DFT results

Within GGA-PBEsol, Ni2PdIn4 (space group R-3m, rhombohedral) is found to have an E_f of -0.15 eV atom⁻¹.
Ti3Nb3Pt2 (space group R32, rhombohedral) was studied in GGA-PBEsol, where its E_f equals -0.60 eV atom⁻¹.
Within optPBE-vdW, ScAu4As2 (space group P4_2/mnm, tetragonal) is found to have an E_f of -0.12 eV atom⁻¹.
Within SCAN, Ca2LaInSi (space group I4mm) (remark: doubtful: it includes the strain energy of another functional's geometry) is found to have an E_f of -0.45 eV atom⁻¹.